Simulation summary

interstitial O in non-crystalline Ga-Zn oxide of metal ratio Ga:Zn = 1:1; HSE06 (relaxed in HSE06) (remark: a learned potential made the glass; not checked against measurements, and a related check on crystals missed); σ(U) over sites: 0.24 eV
N_O in amorphous Ga-Zn oxide (Ga:Zn = 2:1); HISS (remark: a learned potential made the glass; not checked against measurements, and a related check on crystals missed; a single hole may be bound too weakly); σ(U) over sites: 0.56 eV